First-principles data

r2SCAN+U gives Ni2 O4 Zn1 (#88) a relative change in cell parameter a (%) for a relative volume change of 1% of 0.35 and a linear strain along c (%) per 1% increase in volume of 0.30.

r2SCAN+U and HSE06 predicts that C1 Ni1 O4 (#4) has a largest longitudinal piezoelectric stress constant of 0.10 C/m2, a highest longitudinal piezoelectric charge constant d of 1.1 pC/N, a maximum piezoelectric strain constant in shear of 2.5 pC/N, an absolute value of the hydrostatic piezoelectric charge coefficient of 1.2 pC/N, a maximum longitudinal g coefficient of 22.9 mV m/N and a maximum k_t² of 0.2 %.